Calculated properties

Compound & Symmetry & Theory & Remark & Result \\
\hline
La₂LiO₆V & P1̄ & r²SCAN & - & phonon cut-off frequency ν_max 947 cm⁻¹; highest longitudinal-optic mode frequency at the Brillouin zone centre 947 cm⁻¹; mean phonon frequency 352 cm⁻¹; Θ_D from the first moment of the phonon DOS 676 K; largest frequency gap in the phonon band structure 194 cm⁻¹; vibrational energy at 0 K 65.5 meV/atom \\
BiO₄Y & P2/c & r²SCAN & - & phonon cut-off frequency ν_max 662 cm⁻¹; highest longitudinal-optic mode frequency at the Brillouin zone centre 644 cm⁻¹; mean phonon frequency 326 cm⁻¹; Θ_D from the first moment of the phonon DOS 625 K; largest frequency gap in the phonon band structure 0 cm⁻¹; vibrational energy at 0 K 60.6 meV/atom \\
CsCu₃S₂ & P3̄m1 & r²SCAN+rVV10 & - & phonon cut-off frequency ν_max 441 cm⁻¹; highest longitudinal-optic mode frequency at the Brillouin zone centre 441 cm⁻¹; mean phonon frequency 168 cm⁻¹; Θ_D from the first moment of the phonon DOS 323 K; largest frequency gap in the phonon band structure 100 cm⁻¹; vibrational energy at 0 K 31.3 meV/atom \\
Ag6PtF12 & R-3 & r²SCAN & may be too low, without LO-TO splitting & phonon cut-off frequency ν_max 553 cm⁻¹ \\